When CsBrCl$_{2}$ [P6$_{3}$/mmc, hexagonal] (+2% biaxial strain in the (0001) plane) is calculated with GLLB-SC (remark: doubtful), the hole mass (harmonic mean over directions) is 2.874 m_e.
We ran revTPSS on SrNiSeO6 [P312] and found that its hole mass (harmonic mean over directions) is 2.778 m_e.
We ran DFT-LDA on C$_{14}$H$_{8}$N$_{2}$ [P2$_{1}$, monoclinic] (remark: doubtful: this method may have relaxed the cell to another structure than the given one) and found that its hole mass (harmonic mean over directions) is 3.046 m_e.
We ran DFT (PBEsol) on ordered Mg$_{0.5}$Zn$_{0.5}$O [I$\bar{4}$2d, tetragonal] and found that its hole mass (harmonic mean over directions) is 0.974 m_e.
We ran r2SCAN+D3(BJ) on C$_{2}$H$_{6}$Cl$_{5}$TaTe [Cmc2$_{1}$, orthorhombic] and found that its hole mass (harmonic mean over directions) is 1.797 m_e.
We ran r2SCAN meta-GGA on Al$_{5}$InPAs$_{5}$ [P3m1, trigonal] and found that its hole mass (harmonic mean over directions) is 0.314 m_e.
When BiScPb$_{2}$O$_{6}$ [Fm$\bar{3}$m, cubic] (on the lattice of Ba2ScBiO6) is calculated with r2SCAN meta-GGA (remark: doubtful), the hole mass (harmonic mean over directions) is 1.627 m_e.
We ran revTPSS on AlCdCuSe$_{3}$ [Cm, monoclinic] (remark: doubtful) and found that its hole mass (harmonic mean over directions) is 0.241 m_e.
When InAl2Ga2Sb5 [Cm] (Cm order) is calculated with r2SCAN meta-GGA, the hole mass (harmonic mean over directions) is 0.129 m_e and the energy relative to the Imm2 order is -0.758 meV/atom.
When BeCd$_{7}$S$_{6}$Se$_{2}$ [P3m1, trigonal] (+2% biaxial strain in the (11-20) plane) is calculated with r2SCAN meta-GGA, the hole mass (harmonic mean over directions) is 0.470 m_e, the energy relative to the unstrained cell is 4.816 meV/atom and the mean in-plane stress, positive in tension is 1.682 GPa.
We ran WC on BiSbO4 [I41/amd] and found that its hole mass (harmonic mean over directions) is 0.693 m_e.
When FeCuCl$_{3}$I [P1, triclinic] is calculated with r2SCAN meta-GGA (remark: not the ground state; doubtful), the hole mass (harmonic mean over directions) is 1.410 m_e.
We ran r2SCAN+D3(BJ) on C4H4FN3O [P21/c] (at 4 GPa) and found that its hole mass (harmonic mean over directions) is 3.841 m_e.
We ran r2SCAN meta-GGA on ordered Mg$_{0.5}$Hg$_{0.5}$GeP$_{2}$ [I$\bar{4}$, tetragonal] (+2.4% uniaxial strain along [001], other dimensions held) and found that its hole mass (harmonic mean over directions) is 0.315 m_e, its median energy of the optical transitions is 3.836 eV, its energy relative to the unstrained cell is 3.674 meV/atom and its uniaxial stress, positive in tension is 2.315 GPa.
We ran rVV10 on C$_{4}$H$_{20}$Al$_{4}$Cl$_{2}$P$_{2}$O$_{6}$ [P$\bar{1}$, triclinic] (remark: doubtful: the cell isn't fully relaxed) and found that its hole mass (harmonic mean over directions) is 2.901 m_e, its shear modulus (Hill average) is 7.18 GPa, its Young's modulus (Hill average) is 18.99 GPa and its Poisson's ratio (Hill average) is 0.322.
When Al$_{4}$PBiSb$_{2}$ [I$\bar{4}$2m, tetragonal] is calculated with DFT (PBEsol), the hole mass (harmonic mean over directions) is 0.155 m_e.